r2SCAN with HSE06 band edges predicts that Cl_S in Sc2S3 in Fddd, #70 (16e site (0.37, 0.12, 0.12)) (remark: further charges may be stable) has a transition level above valence band (+1/0) of 1.97 eV and a transition level below conduction band (+1/0) of 0.02 eV. r2SCAN+rVV10 gives the (001) facet of Sc4GeTe4 in C2/m, #12 (outermost layer Te, subsurface Sc) an outer atoms move out from slab middle (Te) of 0.05 Å. r2SCAN gives the (2-1-16) surface of LiNbF6 in R-3 (ending in half a plane of F over F, 2 F, LiNb, half a plane of F and F, from the bulk band edges) an ionization potential of 10.89 eV. HSE06 predicts that Ga_Be in β-BeO has a transition level above valence band (+1/-1) of 6.57 eV, a transition level below conduction band (+1/-1) of 2.57 eV, a transition level above valence band (-1/-3) of 8.26 eV and a transition level below conduction band (-1/-3) of 0.88 eV.